First-principles data

trigonal Mo2S3Se (No. 156) (uniaxial [1-100] strain of +1.2%) was studied in PET-MAD-S 1.6+D3(BJ) (machine-learned potential), where its strain energy equals 1.610 meV atom⁻¹ and its uniaxial stress (+ tensile, − compressive) equals 2.312 GPa.